First-principles data

cubic MgPd₃ [Fm3̄m, #225]
functional: r²SCAN
reflectance at 450 nm: 54 %
reflectance at 550 nm: 61 %
reflectance at 633 nm: 64 %
reflectance at 650 nm: 63 %

hexagonal K₂Mo₃As₃ [P6̄m2, #187]
functional: r2SCAN+rVV10
reflectance at 450 nm: 43 %
reflectance at 550 nm: 45 %
reflectance at 633 nm: 39 %
reflectance at 650 nm: 38 %

Y3MgPd12 [P4/mmm]
functional: r²SCAN
reflectance at 450 nm: 57 %
reflectance at 550 nm: 51 %
reflectance at 633 nm: 44 %
reflectance at 650 nm: 43 %

orthorhombic NbRh₅ [Cmmm, #65]
functional: r²SCAN
reflectance at 450 nm: 68 %
reflectance at 550 nm: 68 %
reflectance at 633 nm: 70 %
reflectance at 650 nm: 70 %

Nb6AuAl [Pm-3]
functional: r²SCAN
reflectance at 450 nm: 59 %
reflectance at 550 nm: 62 %
reflectance at 633 nm: 66 %
reflectance at 650 nm: 67 %

NdRu3B2 [P6/mmm]
functional: r²SCAN
reflectance at 450 nm: 44 %
reflectance at 550 nm: 43 %
reflectance at 633 nm: 56 %
reflectance at 650 nm: 58 %

SrRuPdGe2 [I-4m2]
functional: r²SCAN
reflectance at 450 nm: 46 %
reflectance at 550 nm: 43 %
reflectance at 633 nm: 46 %
reflectance at 650 nm: 46 %

orthorhombic Ni₅AuAl₆ [Cmmm, #65]
functional: r²SCAN
reflectance at 450 nm: 54 %
reflectance at 550 nm: 47 %
reflectance at 633 nm: 36 %
reflectance at 650 nm: 34 %

tetragonal SrIr₂GaSn [P4/nmm, #129]
functional: r²SCAN
reflectance at 450 nm: 53 %
reflectance at 550 nm: 53 %
reflectance at 633 nm: 55 %
reflectance at 650 nm: 56 %

monoclinic SrGaTeO₅ [C2/c, #15]
functional: r²SCAN
reflectance at 450 nm: 13 %
reflectance at 550 nm: 10 %
reflectance at 633 nm: 8 %
reflectance at 650 nm: 7 %

tetragonal MgZr₃ [I4/mmm, #139]
functional: r²SCAN
reflectance at 450 nm: 55 %
reflectance at 550 nm: 59 %
reflectance at 633 nm: 58 %
reflectance at 650 nm: 59 %

tetragonal BaMg₂Si₂ [I4/mmm, #139]
functional: r²SCAN
reflectance at 450 nm: 48 %
reflectance at 550 nm: 47 %
reflectance at 633 nm: 48 %
reflectance at 650 nm: 47 %

monoclinic CuZn₂In [P2₁/m, #11]
functional: r²SCAN
reflectance at 450 nm: 82 %
reflectance at 550 nm: 83 %
reflectance at 633 nm: 79 %
reflectance at 650 nm: 79 %

cubic FeAl₂ [Fd3̄m, #227]
functional: r²SCAN
reflectance at 450 nm: 47 %
reflectance at 550 nm: 53 %
reflectance at 633 nm: 54 %
reflectance at 650 nm: 52 %

CaYNi2In4 [Amm2]
functional: r²SCAN
reflectance at 450 nm: 49 %
reflectance at 550 nm: 53 %
reflectance at 633 nm: 53 %
reflectance at 650 nm: 53 %

orthorhombic Y₃IrPd₂ [Cmmm, #65]
functional: r²SCAN
reflectance at 450 nm: 38 %
reflectance at 550 nm: 45 %
reflectance at 633 nm: 57 %
reflectance at 650 nm: 59 %

monoclinic La₃Y₂Ir₂ [C2/m, #12]
functional: r²SCAN
reflectance at 450 nm: 44 %
reflectance at 550 nm: 50 %
reflectance at 633 nm: 54 %
reflectance at 650 nm: 56 %

hexagonal PtAl₆Si₂ [P6̄2m, #189]
functional: r²SCAN
reflectance at 450 nm: 70 %
reflectance at 550 nm: 68 %
reflectance at 633 nm: 63 %
reflectance at 650 nm: 62 %

orthorhombic RhGa₂ [Pnma, #62]
functional: r²SCAN
reflectance at 450 nm: 50 %
reflectance at 550 nm: 47 %
reflectance at 633 nm: 48 %
reflectance at 650 nm: 48 %

ZrTiPd [I4mm]
functional: r²SCAN
reflectance at 450 nm: 63 %
reflectance at 550 nm: 65 %
reflectance at 633 nm: 65 %
reflectance at 650 nm: 66 %

orthorhombic CaZn₃In [Cmme, #67]
functional: r²SCAN
reflectance at 450 nm: 50 %
reflectance at 550 nm: 61 %
reflectance at 633 nm: 62 %
reflectance at 650 nm: 64 %

tetragonal ScTi₃Rh₄ [P4/mmm, #123]
functional: r²SCAN
reflectance at 450 nm: 47 %
reflectance at 550 nm: 43 %
reflectance at 633 nm: 48 %
reflectance at 650 nm: 50 %

hexagonal ordered Mg₂RhGa₀.₅Al₀.₅ [P6̄m2, #187]
functional: r²SCAN
reflectance at 450 nm: 55 %
reflectance at 550 nm: 55 %
reflectance at 633 nm: 51 %
reflectance at 650 nm: 52 %

orthorhombic Ir₂PdAl₈ [Immm, #71]
functional: r²SCAN
reflectance at 450 nm: 48 %
reflectance at 550 nm: 54 %
reflectance at 633 nm: 56 %
reflectance at 650 nm: 56 %